First-principles data

diamond cubic Si, C_{i}–C_{i} complex, charge -1, C2h symmetry, local vibrational mode: the 5th highest of 5, mostly of atoms other than the defect's C and C
functional: DFT-r2SCAN
fractional contribution to the mode kinetic energy from a Si neighbour 1.81 Å away from the C of the defect: 0.39
fractional contribution to the mode kinetic energy from a Si neighbour 1.79 Å away from the C of the defect: 0.30
fractional contribution to the mode kinetic energy from a Si neighbour 1.76 Å away from the C of the defect: 0.17

4H-SiC, F_{C}–O_{i} complex, 4H polytype, charge +1, Cs symmetry, local vibrational mode: the only one, an asymmetric Si-O-Si stretch
functional: DFT-r2SCAN
proportion of the vibrational mode's kinetic energy localised on the oxygen of the defect: 0.72
fraction of the mode's kinetic energy on a Si atom 1.64 Å from the defect's O atom (larger fraction of 2 such atoms): 0.09
mode KE fraction on one Si at 1.64 Å from defect O (lower of 2 values): 0.08
angle of the mode eigenvector to the crystallographic c axis at the defect's oxygen atom: 90 deg

wurtzite GaN, B_{Ga}–H_{i} complex, charge +1, Cs symmetry, local vibrational mode: the 6th highest of 13, a bend or wag of H across its bond to N
functional: DFT-r2SCAN
remark: may lie within the host's longitudinal optical band
proportion of the vibrational mode's kinetic energy localised on the hydrogen of the defect: 0.56
fraction of the mode's kinetic energy on one N atom 1.01 Å from the defect H atom: 0.27
fractional contribution to the mode's kinetic energy from the larger contributor of 2 nitrogen atoms 1.52 Å from the defect's boron: 0.04
proportion of the vibrational mode's kinetic energy localised on the boron of the defect: 0.04
fraction of the mode's kinetic energy on an N atom 1.52 Å from the defect's B (smaller fraction of 2 such atoms): 0.03
angle of the mode eigenvector to the crystallographic c axis at the defect's hydrogen atom: 89 deg

alpha-quartz SiO2 [P3221], V_{Si}–H_{i} complex, charge -3, C1 symmetry, local vibrational mode: the 2nd highest of 3, a bend or wag of H across its bond to O
functional: DFT-r2SCAN
remark: may depend on the cell's size and k-points; may lie within the host's longitudinal optical band
proportion of the vibrational mode's kinetic energy localised on the hydrogen of the defect: 0.81
fraction of the mode's kinetic energy on one O atom 1.05 Å from the defect H atom: 0.04
angle of the mode eigenvector to the crystallographic c axis at the defect's hydrogen atom: 21 deg

o-HfO2 [Pca21], Si_{Hf}–H_{i} complex, charge -1, C1 symmetry, local vibrational mode: the 2nd highest of 6, a bend or wag of H across its bond to Si
functional: DFT-r2SCAN
proportion of the vibrational mode's kinetic energy localised on the hydrogen of the defect: 0.83
fraction of the mode's kinetic energy on one O atom 1.64 Å from the defect Si atom: 0.07
fraction of the mode's kinetic energy on one O atom 1.67 Å from the defect Si atom: 0.05

beta-Si3N4 [P63/m], Hf_{Si}–Mg_{Si} complex, charge -2, C1 but nearly Cs symmetry, local vibrational mode: the 4th highest of 4, mostly of atoms other than the defect's Mg, in a phonon gap
functional: DFT-r2SCAN
remark: may lie within the host's longitudinal optical band
fraction of the mode's kinetic energy on one N atom 1.93 Å from the defect Mg atom: 0.62
fraction of the mode's kinetic energy on a nearby Si atom: 0.06
proportion of the vibrational mode's kinetic energy localised on the magnesium of the defect: 0.05
fraction of the mode's kinetic energy on a nearby Hf atom: 0.03